First-principles data

Task: estimate the LAK on r2SCAN geometries result for an In atom (bonded to 5 O at 2.06 to 2.26 Å) in amorphous 3:1:1 indium-gallium-zinc oxide (quenched structure 5, no defects) (remark: such values missed their lab check, which had only other elements; a learned potential made the glass; the sign means little, as η is near 1).
Answer: nuclear quadrupole interaction constant C_Q(¹¹⁵In) -162 MHz